Calculated properties

HISS predicts that the (100) surface of Au2Ag (space group Pnma) (5.8 Å film) has a theoretical E_gap of 0.0 eV.

r2SCAN predicts that the (110) surface of CrMnAl2 (space group P4mm) (4.1 Å film) (remark: doubtful) has a density of states N(E) averaged over approximately EF ± 0.2 eV of 0.447 states/eV per atom, a near-EF spin polarization of 23.65 % and a maximum spin magnetic moment on a single atom of 3.431 μ_B.

PET-OMat-S (machine-learned potential) gives cubic In-Sn compound In3Sn (space group Pm-3m) a cell volume per atom of 28 Å³/atom.

LDA gives the (110) surface of ScTaRuFe (space group F-43m) (4.4 Å film) (remark: doubtful: it includes the strain energy of another functional's geometry) a surface energy σ of 2.3 J m⁻².

r2SCAN predicts that a two-dimensional structure of ordered Hf0.6Zr0.4Se2 has a conduction band minimum below the vacuum level of 5.1 eV.

r2SCAN+D3(BJ) gives a Se dopant on an As site (site 1 of 3) in orthorhombic Ga7BAs4Sb4 (space group Amm2) (substituted fraction x = 1/8) (remark: doubtful) an energy of substitution of 0.5 eV.

WC predicts that a (11-20)-oriented trigonal NaPdO6I surface (space group P312) (10.3 Å slab) has a conduction band minimum below the vacuum level of 6.2 eV.

HSE06 predicts that a (010)-oriented orthorhombic Nb-Al compound Nb5Al surface (space group Cmmm) (20.4 Å slab) has a density of states N(E) averaged over approximately EF ± 0.2 eV of 0.767 states/eV per atom.